Simulation summary

## wurtzite AlN (P63mc), Zn on Al's site, charge +1, spin 1, about Cs symmetry, nucleus: N with 4 Al at 1.88 to 1.91 Å, 2.98 Å from the atom with the most spin, mean of 3 alike
HSE06 results
isotropic part of the nitrogen-14 hyperfine tensor: 0.96 MHz
axial part b of the ¹⁴N hyperfine interaction (A∥ = a_iso + 2b): 1.37 MHz
e²Qq/h (¹⁴N): 0.36 MHz
EFG asymmetry (Vxx − Vyy)/Vzz: 0.16
∫(ρ↑ − ρ↓) dV over the atom's Voronoi cell: 0.048 electrons
s-projected spin magnetization within the atom's PAW sphere: 0.001 electrons

## a 6-layer stack of WSe2 in AbA BcB CaC AbA BcB AbA stacking, sites lettered from the bottom, anions in capitals
rev-vdW-DF2 with spin-orbit coupling results
remark: not checked against measurements
change in average atomic-site electrostatic potential from layer 1 to layer 2 (numbered from the bottom up): -42.5 mV
change in average atomic-site electrostatic potential from layer 2 to layer 3 (numbered from the bottom up): -52.9 mV
change in average atomic-site electrostatic potential from layer 3 to layer 4 (numbered from the bottom up): -52.9 mV
change in average atomic-site electrostatic potential from layer 4 to layer 5 (numbered from the bottom up): -50.9 mV
change in average atomic-site electrostatic potential from layer 5 to layer 6 (numbered from the bottom up): 40.4 mV

## ScAl7N8 (Cm), Au_Sc, ordered alloy
r2SCAN with HSE06 band edges results
remark: spin-orbit coupling matters here, and is left out; less sure for a partly filled d or f shell; the carriers may be the host's own; a charge may not be stable; the host's gap may be too narrow
E(2+/+) - E_VBM: 0.54 eV
E_CBM - E(2+/+): 4.80 eV

## Ta2AlC (P63/mmc), vacancy-mediated migration of Ti, Ti substituting for Al together with an Al vacancy as the initial state, whose lowest-energy solute-vacancy complex places Ti on an Ta site
RPBE on r2SCAN geometries results
remark: not checked against measurements; the host rearranges differently round the pair and the lone vacancy
impurity–vacancy binding energy (positive if attractive): 0.14 eV